Simulation summary

bare rutile TiO2(110), ordered monolayer of the thiol C11H22S (R-SH → RS* + H*, R = undec-10-enyl, H* on a surface anion), 2.61 × 10¹⁴ molecules/cm², 1 per cell; optB88-vdW on rev-vdW-DF2 geometries (remark: not checked against measurements; sensitive to the slab's thickness; protons moved, so the layer isn't quite the equation's product); energy of reaction per attached molecule starting from the unfunctionalised substrate and the gas (negative if downhill) -2.19 eV
baddeleyite-type HfO2, complex of a Si-for-Hf substitution and a Nb-for-Hf substitution (SiHf–NbHf), net magnetization 2 μB (q = -1), 1 μB (q = -2), metastable geometry for q = -2; r2SCAN (remark: the host also self-traps holes; such values missed their lab check); PL band width W(0 K) for hole capture by the -2 state 0.47 eV
intermediate of the gas-phase ligand exchange Ta(N(CH3)2)5 + SiH2Cl2 → Ta(N(CH3)2)4Cl + SiH2ClN(CH3)2, spin singlet, original and newly formed bonds coexisting; r²SCAN-D4//ωB97X-D3(BJ) (remark: not checked against measurements); relative enthalpy at 298 K (vs. separated reactants) -12.6 kJ mol⁻¹
monoclinic BiSbTe3 in P2/m, vanadium-for-Bi substitution, ordered alloy, chemical potentials referenced to the elemental phases; rev-vdW-DF2 with HSE06 band edges (remark: an unsure finite-size correction; not checked against measurements); E_form (EF at midgap) 0.30 eV; equilibrium charge state for a mid-gap Fermi level -1 e